compound; symmetry; case; functional; remark; result
HCl attack on a Si(OSiH3)3-OH cluster representing SiO2 with Si–O bond rupture in aqueous medium; -; extra explicit H2O: 3, etchant: 1 mol/L, preassociated, mechanism: associative, path: alternative to lowest found; r2SCAN-D4/SMD//B3LYP-D4; this method missed its lab check; Gibbs energy barrier at 25 °C (largest rise from the reactants or any minimum reached first) 89.8 kJ/mol
H-terminated Si(001)-(2×1) except at the reaction site; -; "reaction GeCl2(g) → GeCl2* (addition to dangling bonds; the Ge atom bridges the two sites) at the two atoms of one dimer (bare Si and bare Si), in-plane supercell area 2.36 nm²"; HSE06-D3(BJ)//r2SCAN+rVV10 with a ωB97M-V cluster correction; "r2SCAN+rVV10 missed its lab check on barriers; a barrierless path may exist; a lower path may exist"; "activation barrier (from the adsorbed state) 1.57 eV; transition-state energy (relative to the separated reactants) -0.81 eV; reverse barrier 0.84 eV"
Ti; P63/mmc; randomly placed interstitial H atoms, 3.1 per 100 lattice sites; PBEsol; -; "shortest distance from H to the nearest H 2.89 Å; shortest distance from H to the nearest Ti 2.04 Å; shortest distance from Ti to the nearest Ti 2.81 Å"
a-SiO2 (4.1 OH/nm²); -; "reaction O-[C5H13O2Si]* + HfCl4 → O-HfCl3* + [C5H13O2Si]Cl at a full inhibitor layer of trimethoxy(propyl)silane (bound by Si(nPr)(OMe)3 + H* → SiC5H13O2* + CH4O; 2.8 per nm²), less one molecule per cell,, 1.45 nm² surface unit cell, gas-phase pressure of 10 Pa"; transition-state theory on optB88-vdW//r2SCAN+rVV10; "not checked against measurements; an unconfirmed saddle; one patch of a glass that a learned potential made; the separated products may be too high; the slab has a lower form; with estimated vibrations"; "log10 of the net rate per site in s⁻¹, ignoring competing reactions (150 °C) -13.1; log10 of the net rate per site in s⁻¹, ignoring competing reactions (250 °C) -8.7; log10 of the net rate per site in s⁻¹, ignoring competing reactions (350 °C) -7.3"
dissociative ionization of gaseous NO2 into NO + O⁺ + 2 e⁻ by electron impact; -; -; r2SCAN-D4//ωB97X-D3(BJ); not checked against measurements; thermochemical threshold energy at 0 K 17.30 eV
the gas-phase dissociative electron attachment e⁻ + GeCl3(NHMe) → GeCl2(NHMe) + Cl⁻; -; -; ωB97M-V//ωB97X-D3(BJ); not checked against measurements; thermochemical threshold energy at 0 K 0.25 eV
surface reaction NH_ad → H_ad + N_ad on Rh(111) in the presence of 13.9 preadsorbed F per nm²; -; slab cell with a surface area of 1.01 nm²; rev-vdW-DF2; -; "N-H distance in the transition state (breaking bond) 1.51 Å; magnitude of the transition state's imaginary frequency (rigid slab) 1122 cm-1; net Bader charge on the adsorbate in the transition state -0.32 e; zero-point correction to the forward barrier -0.17 eV"
vacancy-compensated Sc-doped Pca2₁ Hf0.5Zr0.5O2, Sc on 6.25% of cation sites and vacancies on 1.56% of O sites; -; (111) epitaxial film, biaxial strain of -1%, alloy modelled by one Hf15Zr15Sc2O63 SQS, spatially uniform switching by oxygen transit through the metal planes, via Pbcm; r2SCAN+rVV10; "this method missed its lab check; real films switch at far lower fields"; "intrinsic coercive field from the path's steepest slope (forward) 16.8 MV/cm; intrinsic coercive field from the path's steepest slope (backward) 15.9 MV/cm"